DFT results

rev-vdW-DF2 run on Al(C2H5)Cp adsorbed on Al/Cu-terminated θ-CuAl2(101) finished: d(Al_ads–Cu_surf), shortest = 2.31 Å, shortest Al-Al bond length at the adsorbate/surface interface = 3.02 Å, d(C_ads–Al_surf), shortest = 2.32 Å, d_max(Al-C) within the adsorbate = 2.23 Å, max. C-C bond length (adsorbate) = 1.53 Å
rev-vdW-DF2 run on Al(iPr-amd)Cl2 adsorbed on Al/Cu-terminated η2-CuAl(001) (axes b < c < a), iPr-amd: N,N'-diisopropylacetamidinate finished: d(Al_ads–Cu_surf), shortest = 2.33 Å, shortest Al-Al bond length at the adsorbate/surface interface = 3.01 Å, d(N_ads–Al_surf), shortest = 2.08 Å, d(Cl_ads–Al_surf), shortest = 2.38 Å, Al–C bond length in the adsorbate = 2.48 Å, max. C-C bond length (adsorbate) = 1.53 Å